Calculated properties

Task: estimate the r2SCAN+rVV10 result for Cs5As2At [I4/mcm].
Answer: arsenic electric field gradient (Vzz) 29.1 ×10²¹ V/m², asymmetry parameter of the electric field gradient at As 0.07, size of the As NMR quadrupolar coupling CQ 219 MHz, highest-frequency As NQR line 110 MHz, astatine electric field gradient (Vzz) 4.67 ×10²¹ V/m² and asymmetry parameter of the electric field gradient at At 0.00